Calculated properties

## HfSe (space group I41md)
HSE06 results
theoretical E_g: 0.17 eV

## Pb6S5Te(1 1 0) slab (space group P2/m), 7.3 Å slab
r2SCAN+rVV10 results
surface energy γ: 0.47 J/m²

## zirconium trisulfide (ZrS3) (space group P21/m)
MGGAC results
theoretical largest E_g near the Fermi energy: 1.710 eV
theoretical highest occupied to lowest unoccupied eigenvalue gap: 1.710 eV
experiment: optical gap = 2.2 eV (ZrSe3 type, optical absorption)

## ordered SnTe0.75Se0.25 (space group Pm-3m)
PBEsol results
heat of formation: -0.31 eV atom⁻¹